Simulation summary

NdSe in Fm3̄m, in the unit cell of NdTe by PBE → mean distance to the nearest neighbour 3.222 Å, mean distance from the Se site to its 6 nearest neighbours 3.222 Å